Calculated properties

the reaction RuO(cymene)* → Ru(cymene)* + O* on Ru(10-15) precovered with 8.9 O per nm², 1.69 nm² cell, cymene: p-cymene; rev-vdW-DF2 (remark: the layer has a lower arrangement that the search missed; the search may have missed a lower arrangement of the layer); transition-state Ru–O bond length for the bond being broken 2.39 Å; imaginary frequency of the transition state (magnitude, rigid slab) 43 1/cm; transition-state net Bader charge of the adsorbate -0.02 e; ΔZPE‡ (forward) 0.00 eV